DFT results

| Formula | System | Method | Remark | Result |
|---|---|---|---|---|
| reaction CO* → C* + O* on Si-terminated tetragonal WSi2(112) precovered with 9.6 CO per nm² | lateral cell area: 1.24 nm² | harmonic transition-state theory on optB88-vdW//rev-vdW-DF2 | the same calculation in rev-vdW-DF2 missed its lab check on clean surfaces' barriers; the layer has a lower arrangement that the search missed; the surface itself rearranges; the search may have missed a lower arrangement of the layer; may include a further rebuilding of the surface; the layer is metastable | log10 of the reaction probability per collision from the gas (300 °C, if the layer doesn't block it) -8.0 |
| H2(a) → 2 H(a) over Ru(10-15) predosed with H to 14.8 atoms/nm² | lateral cell area: 1.35 nm² | harmonic transition-state theory on rev-vdW-DF2 | this method missed its lab check on clean surfaces' barriers; the layer has a lower arrangement that the search missed | log10 of the reaction probability per collision from the gas (300 °C, if the layer doesn't block it) -0.1 |
| reaction Ni(tmeda)Cl2* → Ni(tmeda)Cl* + Cl* on Ni/Si-terminated NiSi(111) precovered with 2.6 Si per nm² | 1.54 nm² cell, tmeda: tetramethylethylenediamine | harmonic transition-state theory on RPBE//rev-vdW-DF2 | the surface itself rearranges; may be too fast, as any rise to the separated fragments isn't counted; may be bound too weakly, as this method favours another spin; further bonds break past the saddle | log10 of the reaction probability per collision from the gas (300 °C) -6.8 |
| the reaction Mo(C6H6)2* → Mo(C6H6)* + C6H6* on Mo(110) precovered with 4.6 O per nm² | 1.75 nm² cell | harmonic transition-state theory on RPBE//rev-vdW-DF2 | the path may rise further; any barrier to entering the layer is left out; only an estimate, as no saddle converged; may be too fast, as any rise to the separated fragments isn't counted | log10 of the reaction probability per collision from the gas (300 °C, if the layer doesn't block it) -11.2 |
| the reaction Ni(tmeda)Cl2* → Ni(CH3N(CH2)CH2CH2N(CH3)CH3)Cl2* + H* on Al/Ni-terminated NiAl(110) precovered with 7.3 CH3 per nm² | 1.64 nm² cell, tmeda: tetramethylethylenediamine | harmonic transition-state theory on optB88-vdW//rev-vdW-DF2 | the same calculation in rev-vdW-DF2 missed its lab check on clean surfaces' barriers; any barrier to entering the layer is left out; may be too fast, as any rise to the separated fragments isn't counted; further bonds break past the saddle | log10 of the reaction probability per collision from the gas (300 °C, if the layer doesn't block it) -3.3 |
| TiI4(a) → TiI3(a) + I(a) on Al-terminated Al3Ti(110) predosed to a coverage of 17.9 Ti atoms/nm² | lateral cell area: 1.4 nm² | harmonic transition-state theory on optB88-vdW//rev-vdW-DF2 | the same calculation in rev-vdW-DF2 missed its lab check on clean surfaces' barriers; the program warned about an electronic state; may be too fast, as any rise to the separated fragments isn't counted | log10 of the reaction probability per collision from the gas (300 °C) 0.0 |
| reaction Ir(cod)(Cp)* → Ir(cod)* + (Cp)* on Ir(111) precovered with 1.2 (Cp) per nm² | 1.61 nm² cell, cod: 1,5-cyclooctadiene | harmonic transition-state theory on r²SCAN+rVV10//rev-vdW-DF2 | the same calculation in rev-vdW-DF2 missed its lab check on clean surfaces' barriers; any barrier to entering the layer is left out; DFT didn't follow the whole path; may be too fast, as any rise to the separated fragments isn't counted | log10 of the reaction probability per collision from the gas (300 °C, if the layer doesn't block it) -3.6 |
| reaction Rh(acac)(cod)* → Rh(cod)* + acac* on Rh(111) precovered with 11.4 Al per nm² | 1.57 nm² cell, acac: acetylacetonate, cod: 1,5-cyclooctadiene | harmonic transition-state theory on optB88-vdW//rev-vdW-DF2 | the same calculation in rev-vdW-DF2 missed its lab check on clean surfaces' barriers; the layer has a lower arrangement that the search missed; the search may have missed a lower arrangement of the layer; may be too fast, as any rise to the separated fragments isn't counted | log10 of the reaction probability per collision from the gas (300 °C) 0.0 |